| formula | method | remark | thermochemical threshold energy at 0 K [eV] |
|---|---|---|---|
| gas-phase dissociative ionization e⁻ + GaMe2F → GaMe2⁺ + F + 2 e⁻ | r2SCAN-D4//ωB97X-D3(BJ) | not checked against measurements | 11.78 |
| H-atom loss on electron ionization of gaseous SiH2 (products: SiH⁺ + H + 2 e⁻) | PBE0-D3(BJ)//ωB97X-D3(BJ) | not checked against measurements | 11.16 |
| the gas-phase ion-pair formation e⁻ + SnH3(tBu) → SnH2(tBu)⁺ + H⁻ + e⁻ | B2GP-PLYP-D3(BJ)//ωB97X-D3(BJ) | not checked against measurements | 9.42 |
| gas-phase dissociative electron attachment e⁻ + ZrMeCl2 → ZrCl2 + CH3⁻ | B2GP-PLYP-D3(BJ)//ωB97X-D3(BJ) | not checked against measurements | 3.17 |